First-principles data

Cd3SiO5 in P4/nmm | r²SCAN | in-plane (ab) hole effective mass: 1.4 mₑ | effective mass of holes in the c direction: 3.0 mₑ